Computed values

Crystal & Symmetry & System & Method & Remark & Result \\
\hline
the reaction Si3H8* → SiH3SiH2* + SiH3* on Ni/Si-terminated NiSi(111) precovered with 1.9 (EtCp) per nm² & - & 1.54 nm² cell & optB88-vdW//rev-vdW-DF2 & not checked against measurements & energy of reaction with all species adsorbed separately -1.59 eV \\
gaseous GaMe2Cl & - & name: chlorodimethylgallium & G0W0@ωB97X-D3(BJ)//ωB97X-D3(BJ) & not checked against measurements & vertical ionization energy from occupied level 2 (counted from the HOMO, degenerate levels as one) 11.3 eV; vertical ionization energy from occupied level 3 (counted from the HOMO, degenerate levels as one) 11.5 eV; vertical ionization energy from occupied level 4 (counted from the HOMO, degenerate levels as one) 11.6 eV; vertical ionization energy from occupied level 5 (counted from the HOMO, degenerate levels as one) 14.4 eV; vertical ionization energy from occupied level 6 (counted from the HOMO, degenerate levels as one) 14.6 eV; vertical ionization energy from occupied level 7 (counted from the HOMO, degenerate levels as one) 22.3 eV \\
reaction Al(N(CH3)2)Cl2* → Al(N(CH3)2)Cl* + Cl* on Al/Cu-terminated θ-CuAl2(101) & - & - & r2SCAN+rVV10//rev-vdW-DF2 & the same calculation in rev-vdW-DF2 missed its lab check & E$_a$ from the adsorbed reactant 0.38 eV; E$_{TS}$ − E(gas-phase reactant) -2.03 eV \\
reaction Ti(CH3)2Cp2* + H* → Ti(CH3)2(Cp)* + CpH* on N/Ti-terminated TiN(100) & - & - & optB88-vdW//rev-vdW-DF2 & the same calculation in rev-vdW-DF2 missed its lab check; only an estimate, as no saddle converged & E$_{TS}$ − E$_{IS}$, with the reactants adsorbed separately as the initial state 1.71 eV \\
metallic rhodium (Rh) & Fm$\bar{3}$m, No. 225 & Ru randomly substituted for Rh, 25.0 per 100 lattice sites & PBEsol & - & N(E$_F$) 1.1 states/(eV atom) \\
a single In adatom at an A step (with a square microfacet) of Pd(111) & - & - & r2SCAN+rVV10 & the slab's magnetism may be an artefact & energy at the lower step edge relative to the terrace -0.808 eV \\
regular Si atom (as a self-trapping site) near the interface of amorphous SiO2 on amorphous InGaZnO4 & - & 0.1 Å into the amorphous InGaZnO4 from interface 2, at a site bonded to 4 O, Fermi level at the VBM of amorphous InGaZnO4 & HSE06 & one site in one model; not checked against measurements & formation energy relative to the as-built neutral site at charge 0 0.00 eV \\
(2×1)-reconstructed diamond(100) surface, each dimer carbon bonded to a single H & - & etch step (*C)2(*CH)CH + H2O(g) → (*C)2CH(OH) + *CH2 (H2O breaking the C-C dimer bond), 1.01 nm² cell & r2SCAN+rVV10 & the saddle may be that of another motion; charges from the smooth valence density & Bader charge Q$_B$ (reacting O, TS) -1.21 e; Bader charge Q$_B$ (reacting H, TS) 0.18 e \\
niobium disilicide (NbSi$_2$) & P6$_2$22, No. 180 & niobium vacancy next to oxygen at an interstitial site & PBEsol + defect scattering theory & not checked against measurements; another form has nearly the same energy & orientationally averaged specific residual resistivity (dilute limit) 70.8 μΩ cm per at.% \\
GaAs(110) with 1 ML OH atop surface Ga and 1 ML H atop surface As (one per site) & - & band of the O-H stretch of OH bonded to Ga (5 modes per cell) at the reacting site before the step O-H* + MoO2Cl2 → O-MoO2Cl* + HCl, 1.4 nm² cell & PBEsol & - & mean internuclear distance r of the bonds taking part in the stretch 0.974 Å \\
the reaction Ti(N(CH3)2)4* → Ti(CH3NCH2)(N(CH3)2)3* + H* on Si-terminated C54-TiSi2(111) precovered with 8.8 Si per nm² & - & 1.82 nm² cell & harmonic transition-state theory on r2SCAN+rVV10//rev-vdW-DF2 & the same calculation in rev-vdW-DF2 missed its lab check on clean surfaces' barriers; the search may have missed a lower arrangement of the layer; may be too fast, as any rise to the separated fragments isn't counted & log10 of the forward rate coefficient in s⁻¹ at 200 °C 1.5; log10 of the reaction probability per gas-surface collision at 300 °C -1.3 \\
vapor-phase abstraction reaction of (ethylbenzene)(1,3-butadiene)ruthenium with NH$_2$ to Ru(cyclo[C(CHCH$_3$)CHCHCHCHCH])(CH$_2$CHCHCH$_2$) + NH$_3$ & - & PhEt: ethylbenzene & PBE0-D3(BJ)//ωB97X-D3(BJ) & the same calculation in ωB97M-V missed its lab check on transition metals' reaction enthalpies & enthalpy change of the reaction at 298 K -77.0 kJ mol⁻¹ \\
cubic Y2O3 & Ia-3 & Hf on Y's site next to N on O's site, charge +1, spin 1/2, on the Y site with 6 O at a mean 2.28 Å, about C1 symmetry, nucleus: O with 1 Hf at 2.17 Å and 3 Y at 2.30 to 2.33 Å, 2.77 Å from the atom with the most spin & r2SCAN on HSE06 geometries & - & quadrupolar coupling constant χ of oxygen-17 1.35 MHz; ∫(ρ↑ − ρ↓) dV over the atom's Voronoi cell 0.042 electrons \\
Ca/Ti co-substituted AlN in the layered hexagonal phase, kept flat, with cation-site fractions of 8.33% and 8.33%, respectively & - & clamped to the wurtzite phase's (0001) plane at 0% biaxial strain, one quasi-random Al40Ca4Ti4N48 cell & HSE06 on r2SCAN+rVV10 geometries & not checked against measurements & VBM relative to the wurtzite film's VBM (anion-aligned) 0.87 eV; lowest unoccupied level with respect to that of the wurtzite film, using the anions for alignment 0.06 eV \\
fluorinated β-Ga$_2$O$_3$(010) with 11.6×10¹⁴ F/cm² & - & ligand transfer F* + CH3COCl → Cl* + CH3COF, which hands Cl to a top Ga atom (originally bonded to 3 F and 2 O), 1.37 nm² cell & ωB97M-V//r2SCAN+rVV10 & r2SCAN+rVV10 missed its lab check on barriers; a lower path may exist; the barrier may be largely the molecule's release from another site; the saddle covers only part of the step; the surface is metastable, as it has a lower form & reaction barrier with respect to the adsorbed reactant 0.31 eV; energy of the TS referenced to the separated reactants -0.89 eV \\
CH3CHCH3 adsorbed on Al/Cu-terminated η2-CuAl(001) (axes b < c < a) & - & - & rev-vdW-DF2 & - & closest C(ads)–Al(surf) contact 2.03 Å; intramolecular C–C bond length of the adsorbed species 1.53 Å \\